Calculated properties

At the HSE06-D3(BJ)//r2SCAN+rVV10 level, tricarbonyl(trimethylenemethane)ruthenium adsorbed on a full inhibitor layer of ethanol (bound by EtOH + OH* → C2H5O* + H2O; 5.9 per nm²) on OH-terminated amorphous HfO$_2$ (6.7 OH nm⁻²) (1.19 nm² cell) (remark: not checked against measurements; one patch of a glass that a learned potential made) shows a molecular ΔE$_{ads}$ (negative for binding) of -0.63 eV.